Computed values

Within EAM (force field), Fe2Co3 [I4/mmm] is found to have a cell volume per atom of 11.3 Å3/atom.
MgCdTe2 [P3m1] was studied in PBEsol, where its lattice parameter along the a axis equals 4.576 Å and its lattice parameter c equals 7.463 Å.
A (110)-oriented surface of TiNbRu2 [P4/mmm] (d_slab = 8.6 Å) was studied in revPBE, where its work function φ equals 4.30 eV.
Ti2TaAl3 [Pmmm] was studied in MACE-MPA-0 (machine-learned potential), where its shear modulus (VRH average) equals 68.90 GPa and its Hill Young's modulus E_H equals 178.6 GPa.